An F atom (bonded to Ti; one of 2 alike) of intact adsorbed TiF4 on bare, unpassivated (001) surface of the C54 polymorph of TiSi2 (adsorbed at an areal density of 0.64/nm²) was studied in RPBE ΔSCF on r2SCAN+rVV10 geometries (remark: its lab check passed, but had no case like this; the thin slab distorts; the surface is metastable, as it has a lower form), where its F 1s core-level binding energy (CLBE, Fermi-level reference, aligned to one measured peak) equals 683.92 eV.
The As_Ga-Zn_Ga complex in zinc blende GaAs (most stable geometry for each charge state) was studied in DD-r2SCAN, where its charge-state transition level (+/0) referenced to the VBM equals 0.67 eV, its rate of change with pressure of ET − EV for the (+1/0) level equals 17 meV/GPa and its linear pressure coefficient of E_CBM − ε(+1/0) equals 97 meV/GPa.
Within r2SCAN molecular dynamics, one impact of a neutral 50 eV Ar atom on bare Si0.5Ge0.5(100), with buckled dimers (p(2×2)) (incident at 55° from the normal, on a line that passes 0.66 Å from Si 3.0 Å below the top and 1.91 Å from Si 1.8 Å below the top, slab at 0 K, depths below the host's highest atom, negative above it) (remark: one trajectory, not a mean) is found to have a projectile KE after 0.8 fs of 50.04 eV, a projectile KE after 5 fs of 50.03 eV, a projectile KE after 9.2 fs of 49.97 eV, a projectile KE after 13.4 fs of 49.77 eV, a projectile KE after 17.6 fs of 49.32 eV and a projectile KE after 21.8 fs of 48.50 eV.
Within r2SCAN, interstitial Ag in borosilicate glass at 4 B : 15 Si (charge 0 e, most stable site in each amorphous cell, cell-averaged) (remark: this method missed its lab check; the glass is a bond-switching model) is found to have a first-neighbour distance of the Ag atom of 3.26 Å.